DFT results

LaBi3O6 (Ia-3) | DFT (PBEsol) | bulk modulus K: 120 GPa